DFT results

Crystal & Symmetry & Case & Functional & Total magnetization of the cell [Bohr magnetons] & Maximum local spin moment [Bohr magnetons] \\
\hline
AlCl3 & - & zinc dopant on an aluminum site (ZnAl) in a sheet, substituted fraction x = 1/8 & r2SCAN & 1 & 0.094 \\
InVO4 & Cmcm & Al substituting for V, 1 in 6 & SOGGA & 2.001 & 0.620 \\